Formula & Case & Method & Remark & Al 2p3/2 XPS binding energy relative to that of Al with 3 C neighbours in trimethylaluminium vapour [eV] \\
\hline
am-Al$_2$O$_3$ with a surface OH concentration of 7.2 per nm² & Al atom (in C2H6Al; bonded to 2 C, and to 2 O of the surface) of reacted AlMe3 (split into C2H6Al (on O) and CH3 (on Al)), areal coverage of 0.90 per square nanometer & HSE06 ΔSCF on r2SCAN+rVV10 geometries & not checked against measurements; one small patch, and a learned potential made the glass; the surface is metastable, as it has a lower form; other products may be lower & -0.99 \\